Simulation summary

| Compound | System | Theory | Remark | (0/-1) charge transition level above the VBM of 4H-SiC [eV] |
|---|---|---|---|---|
| Si vacancy with added 2 H near the interface of SiO2 on the polar faces of 4H-SiC | 0.7 Å from the SiO2/4H-SiC(0001) Si-face interface (interface 1), on the 4H-SiC side | HISS | one site in one model; a broken-symmetry spin state; the same calculation in HSE06 missed its lab check | 1.70 |